With r²SCAN+rVV10, we obtain for the point defect H<sub>Te</sub> in CdTe a Bader charge on H for defect charge state q = +1 of -0.40 e and a Bader charge on H for defect charge state q = -1 of -0.40 e.